First-principles data

crystal  symmetry  method  result
Sc6GeP2Te3  C2/m  r2SCAN  mean Bader basin volume (Sc) 11.6 Å³; mean Bader basin volume (Ge) 31.3 Å³; mean Bader basin volume (P) 29.3 Å³; mean Bader basin volume (Te) 36.4 Å³
ZrCu2Zn20  Fd-3m  r2SCAN  mean Bader basin volume (Zr) 15.2 Å³; mean Bader basin volume (Cu) 12.6 Å³; mean Bader basin volume (Zn) 14.4 Å³
Cs3RhH6  Fm-3m  r2SCAN  mean Bader basin volume (Cs) 36.2 Å³; mean Bader basin volume (Rh) 19.0 Å³; mean Bader basin volume (H) 10.2 Å³
cubic lead hafnate  -  r2SCAN  mean Bader basin volume (Pb) 20.9 Å³; mean Bader basin volume (Hf) 9.5 Å³; mean Bader basin volume (O) 13.4 Å³
TbRhIn5  P4/mmm  r2SCAN  mean Bader basin volume (Tb) 18.5 Å³; mean Bader basin volume (Rh) 21.3 Å³; mean Bader basin volume (In) 23.9 Å³
LaIr2GaSi  P4/nmm  r2SCAN  mean Bader basin volume (La) 19.6 Å³; mean Bader basin volume (Ir) 23.1 Å³; mean Bader basin volume (Ga) 13.9 Å³; mean Bader basin volume (Si) 11.0 Å³
NbMnB  Pmma  r2SCAN  mean Bader basin volume (Nb) 12.7 Å³; mean Bader basin volume (Mn) 11.5 Å³; mean Bader basin volume (B) 10.2 Å³
La2Rh3Al5  Ibam  r2SCAN  mean Bader basin volume (La) 21.6 Å³; mean Bader basin volume (Rh) 29.9 Å³; mean Bader basin volume (Al) 11.7 Å³
CsTl2ScI6  R3  r²SCAN+rVV10  mean Bader basin volume (Cs) 40.8 Å³; mean Bader basin volume (Tl) 34.1 Å³; mean Bader basin volume (Sc) 11.6 Å³; mean Bader basin volume (I) 53.1 Å³
V6RhSn  Pm-3  r2SCAN  mean Bader basin volume (V) 11.9 Å³; mean Bader basin volume (Rh) 20.9 Å³; mean Bader basin volume (Sn) 21.6 Å³
Cs2PbZr3O8  R3m  r2SCAN  mean Bader basin volume (Cs) 35.9 Å³; mean Bader basin volume (Pb) 32.4 Å³; mean Bader basin volume (Zr) 10.5 Å³; mean Bader basin volume (O) 16.4 Å³
Tl2InCrCl6  R-3  r²SCAN+U+rVV10  mean Bader basin volume (Tl) 32.3 Å³; mean Bader basin volume (In) 27.1 Å³; mean Bader basin volume (Cr) 9.2 Å³; mean Bader basin volume (Cl) 28.7 Å³